DD-RSH-CAM gives monoclinic ZnCd2MgSe4 (Pm) (at 0.5 GPa) a calculated min. direct gap of 2.649 eV.
DFT-PBEsol gives rhombohedral B5PAsSb3 (R3m) a calculated min. direct gap of 1.000 eV.
DFT-HSE06 gives trigonal Ge4Sn2SeTe5 (P3m1) a calculated min. direct gap of 0.914 eV.
DD-r2SCANH gives tetragonal NOIF4 (I4cm) (at 3 GPa) a calculated min. direct gap of 3.334 eV.
DFT-HSE06 predicts that tetragonal Li5PO (P4/mmm) has a calculated min. direct gap of 2.142 eV and a harmonic mean of the directional hole effective masses of 0.376 m₀.
GFN1-xTB (tight binding) gives orthorhombic GeSi3 (Cmcm) a calculated min. direct gap of 0.305 eV.
GW (G0W0@HSE06) gives orthorhombic Al2Ga2PAs3 (Amm2) (on the lattice of Ga2Al2PSb3) a calculated min. direct gap of 1.035 eV.
DFT-HSE06 predicts that rhombohedral Zn2Cd2CaTe5 (R3m) (-1.5% uniaxial strain along [0001]) has a calculated min. direct gap of 1.597 eV, a strain energy of 1.405 meV/atom and an axial stress under uniaxial loading (tensile positive) of -0.866 GPa.